| Crystal | Case | Functional | Remark | ΔE_mix vs. isostructural 2D MnPS₃ and 2D MnAsS₃ [meV atom⁻¹] |
|---|---|---|---|---|
| Mn₂AsPS₆ | 2D sheet | r2SCAN | doubtful: it includes the strain energy of another functional's geometry | 89.20 |